Computed values

When the Ag-Au compound Ag5Au2 [C2/m] (+1% (100) biaxial strain) is calculated with r2SCAN meta-GGA, the cell volume per atom is 17.5 Å3/atom.